Calculated properties

According to DD-PBE0 on HSE06 geometries, a hafnium-on-aluminum substitution paired with a scandium-on-aluminum substitution in wurtzite AlN (charge -1, spin 1, about Cs symmetry, nucleus: Al with 4 N at 1.80 to 1.91 Å, 3.2 Å from the atom with the most spin, mean of 2 alike) has a quadrupole coupling eQVzz/h of ²⁷Al of -4.58 MHz and a net spin on the atom (in its Voronoi cell) of 0.014 electrons.

According to r²SCAN on HSE06 geometries, a hafnium-on-aluminum substitution paired with a hafnium-on-aluminum substitution in α-Al2O3 (charge 0, spin 1, about Ci symmetry, nucleus: Al with 6 O at 1.77 to 2.03 Å, 3.32 Å from the atom with the most spin, mean of 2 alike) (remark: the ground state is unsure) has a quadrupole coupling eQVzz/h of ²⁷Al of -7.71 MHz and a net spin on the atom (in its Voronoi cell) of 0.006 electrons.